Computed values

When C_i near the interface of nitrided SiO2 with polar-face 4H-SiC (5.6 Å into the amorphous SiO2 from interface 1, the Si face, (0001), of 4H-SiC against nitrided SiO2, bonded to 1 O + 1 Si at charge +2, bonded to 1 O + 2 Si at charge -1) is calculated with hybrid DFT (HSE06) (remark: one site in one model; one charge is only metastable; includes a wider rearrangement of the stack; this method missed its lab check), the transition level above valence band of 4H-SiC (+1/0) is -0.18 eV, the transition level below conduction band of 4H-SiC (+1/0) is 3.31 eV, the transition level above valence band of amorphous SiO2 (+1/0) is 2.33 eV, the transition level below conduction band of amorphous SiO2 (+1/0) is 5.14 eV, the transition level above valence band of 4H-SiC (0/-1) is 3.18 eV and the transition level below conduction band of 4H-SiC (0/-1) is -0.05 eV.